Q: What does ωB97X-D3(BJ) give for gaseous ZrHF2 (name: difluorohydridozirconium)?
A: The Zr-H distance is 1.875 Å, the Zr-F distance (center to ligand) is 1.910 Å, the F-Zr-F angle is 125 degrees and the F-Zr-H angle is 118 degrees.